Within HSE06, Sc on Al's site in alpha-Al2O3 in R-3c (charge -1, spin 1/2, about C1 symmetry, nucleus: O with 4 Al at 1.85 to 1.97 Å, 3.32 Å from the atom with the most spin, mean of 2 alike) is found to have a ¹⁷O isotropic hyperfine coupling constant of -17.0 MHz, a ¹⁷O dipolar hyperfine coupling T (A∥ = a_iso + 2T) of -1.16 MHz, a ¹⁷O C_Q of 2.33 MHz, an EFG asymmetry parameter η of 0.39, a ∫(ρ↑ − ρ↓) dV over the atom's Voronoi cell of 0.021 electrons and an integrated s spin density inside the atomic PAW sphere of 0.002 electrons.
a short-circuited Al(111)/wurtzite Al0.67Sc0.33N(0001)/Al(111) capacitor (8 cation planes thick, ordered alloy with zigzag chains of the rarer cation, fcc Al strained to fit the film, abrupt single-domain model, polarized from bottom to top, with one N vacancy in the outermost layer at the bottom interface, one per 55 Å², neutral cell, planes counted from the interface that the polarization points away from) was studied in r²SCAN+rVV10 (remark: not checked against measurements; an electrode reconstructed), where its band shift due to the defect at cation plane 1, relative to E_F equals -0.26 eV, its band shift due to the defect at cation plane 2, relative to E_F equals -0.04 eV, its band shift due to the defect at cation plane 3, relative to E_F equals -0.01 eV, its band shift due to the defect at cation plane 4, relative to E_F equals -0.01 eV, its band shift due to the defect at cation plane 5, relative to E_F equals 0.00 eV and its band shift due to the defect at cation plane 6, relative to E_F equals 0.01 eV.